DFT results

PBE run on PbSnSTe (space group R3m), (11-20) surface, 4.3 Å film (remark: doubtful: it includes the strain energy of another functional's geometry) finished: surface energy = 0.13 J/m2
PW91 run on Al₂NP (space group P3m1, trigonal), (112̄0) facet, 5.2 Å film (remark: doubtful: it includes the strain energy of another functional's geometry) finished: surface energy = 0.75 J/m2
r2SCAN run on Fe₃Ge₂ (space group P6̄m2, hexagonal), (112̄0) facet, 7.9 Å film (remark: doubtful: it includes the strain energy of another functional's geometry) finished: surface energy = 1.55 J/m2
PBEsol run on LiZn₃ (space group P6₃/mmc, hexagonal), (0001) facet, 8.6 Å film finished: surface energy = 0.92 J/m2
PBE run on rock-salt silver(I) chloride (space group Fm3̄m, cubic), (1 1 0) facet, 15.4 Å film (remark: doubtful: it includes the strain energy of another functional's geometry) finished: surface energy = 0.23 J/m2
rVV10 run on TaGe2 (space group P6222), (0001) surface, 4.5 Å film (remark: doubtful: it includes the strain energy of another functional's geometry) finished: surface energy = 1.54 J/m2
PBEsol run on Mg₃F₂Br₄ (space group I4/mmm, tetragonal), (1 0 0) facet, 3.9 Å film finished: surface energy = 0.30 J/m2
revPBE run on CsCl-type ruthenium aluminide, (1 1 0) facet, 6.3 Å film (remark: doubtful: it includes the strain energy of another functional's geometry) finished: surface energy = 2.06 J/m2
PBEsol run on HfZr₂N₃ (space group Immm, orthorhombic), (0 1 0) facet, 4.5 Å film finished: surface energy = 1.68 J/m2
PBEsol run on β-tin(IV) nitride, (0001) facet, 8.7 Å film (remark: doubtful: it includes the strain energy of another functional's geometry) finished: surface energy = 1.69 J/m2
PBE run on TaWC2 (space group C2/m), (010) surface, 4.7 Å film (remark: doubtful: it includes the strain energy of another functional's geometry) finished: surface energy = 2.96 J/m2
PBEsol run on GaAlN2 (space group R3m), (11-20) surface, 7.8 Å film finished: surface energy = 2.19 J/m2